Calculated properties

crystal, space group, functional, remark, energy relative to the composition-weighted average of AuAgS4 and AuCuS4 in their P2/c forms [meV per atom]
Au2CuAgS8, P2, LDA, doubtful: it includes the strain energy of another functional's geometry, 13.91